DFT results

[EAM (force field)] monoclinic Ag3 Pd4 Pt1 in Pm: bulk modulus = 159 GPa
[PBEsol] monoclinic Ca1 Ga2 La2 Ni4 in C2/m: bulk modulus = 85 GPa